[DFT (PBEsol)] Al-decorated Σ3(111)/[1-10] coherent twin GB in fcc-Ir, 1.3 at/nm² of solute (remark: the same calculation in r2SCAN missed its lab check): solute segregation energy from its most stable site in bulk Ir to the most favourable segregation site (negative for exothermic segregation) = -0.16 eV